DFT results

## Al2 S1 Se1 in Cm
PET-OMat-S+D3(BJ) (machine-learned potential) results
formation energy: -0.8 eV per atom

## Ga1 In2 P3 in Imm2
PET-MAD-S 1.6 (machine-learned potential) results
formation energy: -0.4 eV per atom